Simulation summary

According to r2SCAN, substitutional I on the Br site in Cs<sub>2</sub>PbGeBr<sub>6</sub> (I4/mmm) (1 of 18 replaced) has a substitutional energy of 0.53 eV.

According to WC, Cu substituting for Pt in La2PtAuZn4 (Amm2) (1 in 4) (remark: doubtful: it includes the strain energy of another functional's geometry) has a substitutional energy of 1.67 eV.

At the PBEsol level, substitutional Zn on the Ni site in Ni<sub>3</sub>C (R-3c) (1 of 24 replaced) shows a substitutional energy of 0.60 eV.

At the LDA level, substitutional Sb on the Hg site in HgZn<sub>4</sub>SeTe<sub>4</sub> (R3m) (1 of 4 replaced) (remark: doubtful: it includes the strain energy of another functional's geometry) shows a substitutional energy of 1.67 eV.